Crystal	Space group	Case	Method	Remark	VBM depth below vacuum [eV]
Ca2BN2Cl	Pnma	(001) surface, 13.4 Å film	optB88-vdW	-	2.71
ZnIn2Se4	P3m1	sheet, 1 layer	HSE06+D3(BJ)	doubtful: the run may have ended in a false, metastable or unconverged electronic or spin state	6.87